Simulation summary

compound	space group	method	remark	maximum zone-center phonon frequency (no LO-TO splitting) [cm⁻¹]
tetragonal Bi₂OSCl₂	P-4m2, #115	r2SCAN+D4	without LO-TO splitting	372